Q: What does PBEsol+D3(BJ) give for P_S in orthorhombic Mg2OS [Pmmn, #59] (1-in-8 replacement) (remark: doubtful: it includes the strain energy of another functional's geometry)?
A: The energy of substitution is 3.4 eV.

Q: What does DFT-HSE06 give for Hf substituting for Sn (3-fold site) in SnSTe [R3m] (1 in 8) (remark: doubtful: it includes the strain energy of another functional's geometry)?
A: The energy of substitution is -2.9 eV.

Q: What does DFT-r2SCAN give for the (100) surface of Zr4Zn2S [C2/m] (13.3 Å film)?
A: The near-Fermi-level density of states (DOS, window half-width ≈ 0.2 eV) is 1.056 states/eV per atom.

Task: estimate the rigid-ion Morse (force field) result for orthorhombic MgZn5GeO8 [Immm, #71].
Answer: transverse acoustic velocity vT in polycrystalline form 3.851 km/s and Debye temperature from elastic constants 595.9 K

Task: estimate the r²SCAN+D3(BJ) result for Al_Sn in orthorhombic ZnSnAsSb [I212121, #24] (1-in-8 replacement).
Answer: energy of substitution -0.3 eV

Task: estimate the optB86b-vdW result for monoclinic Cs3KAg2SbAs [Pm, #6].
Answer: hole effective mass (harmonic mean over directions) 1.677 m₀ and alloy formation enthalpy from the Pm parent compounds Cs3KAg2Sb2 and Cs3KAg2As2 -3.733 meV per atom

Q: What does DFT-HSE06 give for hexagonal YbPdPb (10-10) [P-62m, #189] (6.8 Å thick film) (remark: doubtful: it includes the strain energy of another functional's geometry)?
A: The specific surface energy is 0.9 J m-2.

Task: estimate the DFT-HSE06 result for the (001) surface of Mg2NF [I41/amd] (5.0 Å film).
Answer: electron affinity 2.0 eV